compound	space group	functional	result
layered perovskite KLaTiO4	-	r²SCAN	hull distance 0.0 meV/atom; atomization energy per atom 6.24 eV per atom; ρ_calc 4.85 g/cm3
La5Ta2O12	C2/m	r²SCAN	hull distance 38 meV/atom; atomization energy per atom 7.23 eV per atom; ρ_calc 6.98 g/cm3; formation energy with SOC -3.562 eV per atom